DFT results

MgInBr3 [No. 62], In_Mg^{0} defect, pure-element reservoirs, 40-atom supercell by GGA-PBEsol (remark: doubtful) -> formation energy 2.83 eV